First-principles data

Ge3Si2C (I-4m2, tetragonal), biaxially strained by +0.5% in the (001) plane; LAK (remark: doubtful: the gap is so narrow that the bands may be crossed or inverted); calculated direct gap Eg,dir: 0.113 eV
Cd2BiSbO6 (R-3, rhombohedral); TM; calculated direct gap Eg,dir: 2.078 eV
KIrS2 (R3m, rhombohedral), -1.5% uniaxial strain parallel to [0001]; HSE06 hybrid DFT; calculated direct gap Eg,dir: 2.451 eV; energy relative to the unstrained structure: 1.296 meV per atom; σ (uniaxial, tension positive): -1.385 GPa
AlRhF6 (R-3), +3% uniaxial strain along [1-100]; B3PW91; calculated direct gap Eg,dir: 4.460 eV
Cu2InAlS4 (I-42m, tetragonal), -4.5% [001] uniaxial strain, lateral dimensions fixed; HISS; calculated direct gap Eg,dir: 2.518 eV; energy relative to the unstrained structure: 13.39 meV per atom; σ (uniaxial, tension positive): -4.965 GPa
NaCd2AlSe3S (Cm, monoclinic); HSE06 hybrid DFT; calculated direct gap Eg,dir: 2.513 eV
rock-salt ScN (Fm-3m), +4.5% uniaxial strain along [111], other dimensions held; r2SCAN meta-GGA; calculated direct gap Eg,dir: 1.214 eV [lab value: unstrained ScN (rock-salt, Fm-3m): smallest direct gap = 2.1 eV]
akimotoite (magnesium metasilicate) (R-3, rhombohedral), +1.5% uniaxial strain parallel to [1-100]; r2SCAN meta-GGA; calculated direct gap Eg,dir: 7.033 eV [lab value: unstrained MgSiO3 (enstatite, Pbca): band gap = 8.8 eV (300 K, normal-incidence specular reflectance)]
CdRh2O4 (Fd-3m), on the lattice of ZnRh2O4; HSE06 hybrid DFT; calculated direct gap Eg,dir: 2.947 eV
β-tungsten disilicide, +2% (10-10) biaxial strain, out-of-plane dimension fixed; B3PW91; calculated direct gap Eg,dir: 1.454 eV
cadmium telluride; HSE06 hybrid DFT; calculated direct gap Eg,dir: 1.503 eV [lab value: band gap = 1.43 eV (zincblende, 298 K)]
orthorhombic lanthanum yttrium oxide; HSE06 hybrid DFT; calculated direct gap Eg,dir: 6.353 eV